According to RPBE//rev-vdW-DF2, CH₃C(C)CHC(C)CH₃* dissociation into CH₃C(C)CH* and CH₃CC* on Ru(0001) has an E_a from the adsorbed reactant of 1.47 eV.
According to r²SCAN+rVV10//rev-vdW-DF2, MoO₂(CH₃)Br* dissociation into MoO₂Br* and CH₃* on Mo(321) (remark: the same calculation in rev-vdW-DF2 missed its lab check; further bonds break past the saddle) has an E_a from the adsorbed reactant of 0.30 eV.